Formula & Case & Functional & Remark & Electron affinity [eV] \\
\hline
Al$_2$BN$_3$ & two-dimensional structure, under an in-plane biaxial strain of +2% & GGA-PBEsol & - & 2.25 \\
GeSb$_2$SeTe$_3$ & two-dimensional structure & GGA-PBE & doubtful & 5.16 \\
GeBi2Te4 & sheet & HSE06@PBE & doubtful & 4.12 \\
SSeW & two-dimensional structure & GGA-PBE & doubtful & 4.10 \\
NiCl2 & sheet, +2.4% biaxial strain in its plane & GGA-PBE & - & 5.61 \\
antimony(III) telluride & two-dimensional structure, under an in-plane biaxial strain of +3% & GGA-PBE & - & 4.77 \\
AsBiSeTe$_2$ & two-dimensional structure & GGA-PBE & doubtful & 4.51 \\
S$_4$Se$_2$Sn$_3$ & two-dimensional structure & GGA-PBEsol & - & 5.21 \\